1. HfZr2Ni3Ga3 (space group Amm2): r2SCAN volumetric mass density 8.947 g/cc, average nearest-neighbor distance 2.560 Å, cell parameter a 3.418 Å, b 11.82 Å, cell length c 6.855 Å, average distance between Hf and its 11 nearest neighbours 2.822 Å
2. Mn2Al5Ga (space group Pnnm): PBEsol volumetric mass density 4.112 g/cc, average nearest-neighbor distance 2.399 Å, cell parameter a 6.125 Å, b 6.199 Å, cell length c 6.690 Å, average distance between Ga and its 2 nearest neighbours 2.376 Å